compound & case & functional & remark & height above the adsorbate-free surface's top heavy atom [Å] \\
\hline
silanol-terminated SiO2 (α-cristobalite, (101) face) with 4.9 single ≡Si–OH sites per nm² & F atom (in F4P; bonded to P; F-P 1.55 Å; one of 2 alike) of reacted PF5 (split into F4HOP (with OH from the slab, with no bond to the surface) and F (on Si)), coverage 0.61 per nm² & r2SCAN+rVV10 & other products may be lower & 2.5 \\
Mo(110)-(2×1) with 0.5 ML of O in threefold hollow sites & O atom (in C5O5W; bonded to C; O-C 1.15 Å; one of 3 alike) of reacted W(CO)6 (split into C5O5W (on Mo and O) and CO (on Mo)), coverage 0.89 per nm² & r2SCAN+rVV10 & other products may be lower & 1.8 \\
a-Al2O3 (7.2 OH/nm²) & C atom (bonded to O and 2 C; C-O 1.27 Å, C-C 1.39 to 1.54 Å) of intact adsorbed hexafluoroacetylacetone (enol), coverage 0.90 per nm² & r2SCAN+rVV10 & one small patch, and a learned potential made the glass; the surface is metastable, as it has a lower form & 1.3 \\
silicon (100) surface in the 2×1 reconstruction with one hydrogen atom bonded to each dimer atom & Cl atom (bonded to Ta; Cl-Ta 2.32 Å; one of 4 alike) of intact adsorbed TaCl5, coverage 0.85 per nm² & r2SCAN+rVV10 & - & 3.2 \\
bare Ir(111) surface & Cl atom (bonded to Mo, and to Ir of the surface; Cl-Mo 2.41 Å, Cl-surface Ir 2.39 Å; one of 2 alike) of intact adsorbed MoCl5, coverage 0.98 per nm² & r2SCAN+rVV10 & may be in another magnetic state & 2.5 \\
bare Ru(0001) surface & F atom (bonded to Mo, and to Ru of the surface; F-Mo 1.98 Å, F-surface Ru 2.15 Å; one of 3 alike) of intact adsorbed MoF6, coverage 0.99 per nm² & r2SCAN+rVV10 & at best metastable, as a reacted form is lower & 2.2 \\